Formula; System; Theory; Remark; Absolute IR intensity A per cell (E-field perpendicular to the surface) [km/mol]
(2×1)-reconstructed Si(100) surface with each dimer atom capped by a single H; band of the antisymmetric deformation of CH3 bonded to Si (6 modes per cell) at the reacting site after the step Si-H* + SiMe3Cl → Si-SiMe3* + HCl, lateral cell size 1.2 nm²; r2SCAN+rVV10; "not checked against measurements; this method's intensities are noisy on Si and Ge, and weak ones by twofold or more; the product may have lower forms"; 3.9